First-principles data

| compound | symmetry | functional | remark | formation energy referenced to the Pm phases of Sn3GeSi2N8 and Sn3GeHf2N8 [meV per atom] |
|---|---|---|---|---|
| Sn3GeHfSiN8 | No. 6 | PET-OMat-S (machine-learned potential) | doubtful: the cell and its end members may not have kept one structure | -6.311 |